Computed values

(001)-oriented In5Rh2 surface in C2/m, t_film = 14.3 Å by BEEF-vdW -> mean density of states in a window of roughly ±0.2 eV centred on EF 0.470 states/eV per atom
Zn3HgS3Se in R3m by r²SCAN+SOC -> calculated smallest valence-to-conduction band gap at the same k-point 1.135 eV
AlAu2Ti in Fm-3m, Ag_Au, 1 out of 16 by r²SCAN+rVV10+SOC -> mean density of states in a window of roughly ±0.4 eV centred on EF 0.520 states/eV per atom
InSrP, (100) film, thickness ≈ 7 Å, indices referred to the ordered cell, Ba substituted for the outermost Sr by HSE06 hybrid DFT -> calculated electronic band gap 0.0 eV
SnZnMnSe4 in Imma, Sn_Se^× (next to 2 Mn, 1 Sn and 1 Zn), periodic cell with 28 atoms by r2SCAN meta-GGA -> mean density of states in a window of roughly ±0.4 eV centred on EF 0.238 states/eV per atom, spin polarization P close to the Fermi level 23.75 %, net spin magnetisation per cell 17.71 μB, largest local spin magnetic moment μ_spin 4.393 μB
AcZnAsO in P4/nmm, (100) surface, 4.1 Å film by MACE-MPA-0 (machine-learned potential) -> surface energy 0.7 J m⁻²
TeO3 in R-3c, Mn substituting for Te, 6.25% Mn by r²SCAN+rVV10 -> net spin magnetisation per cell 1 μB, largest local spin magnetic moment μ_spin 1.945 μB
AgPtSc in P4/nmm by HSE06 hybrid DFT -> calculated electronic band gap 0.0 eV
ZnSnBaSb2 in Cmc21 by DFT-LDA -> volume 29 Å^3/atom
AlGa2Ag3Se6 in I-4 by SOGGA (remark: doubtful: it includes the strain energy of another functional's geometry) -> formation energy per atom -0.4 eV/atom
In3Cd3Pd2 in Amm2 by WC -> calculated electronic band gap 0.0 eV
Mg6Ba2Si2Ge in Amm2 by DFT (PBEsol) -> volume 25 Å^3/atom